Calculated properties

At the PET-OMAD-S (machine-learned potential) level, hexagonal vanadium tungsten nitride (VW4N5) (space group P-6m2) (-0.75% biaxial strain parallel to (0001)) shows a mean atomic volume of 9.7 Å³ per atom.

At the PET-OMat-S (machine-learned potential) level, rhombohedral In2Te2S (space group R3m) (remark: doubtful: it includes the strain energy of another functional's geometry) shows an E_f of -0.28 eV atom⁻¹.